First-principles data

Compound, Case, Method, Remark, Adsorption energy E_ads (negative = exothermic) [eV]
"Al(iBu)3 adsorbed on hydroxylated α-Al2O3(0001), with 15.3 bridging OH per nm²", "coverage 0.73 per nm², intact", RPBE-D3//r²SCAN+rVV10, not checked against measurements, -1.73
"H2O adsorbed on Si(100)-(2×1), with one OH and one H on each dimer, and every OH on the same side of the row", "coverage 0.85 per nm², intact", HSE06-D3//r²SCAN+rVV10, not checked against measurements, -0.66
"amorphous SiO₂ bearing 4.1 OH per nm², with adsorbed GeCl₄", "undissociated, 0.69 molecules/nm²", rev-vdW-DF2//r²SCAN+rVV10, "the same calculation in r2SCAN+rVV10 missed its lab check; one small patch, and a learned potential made the glass; the surface is metastable, as it has a lower form", -0.58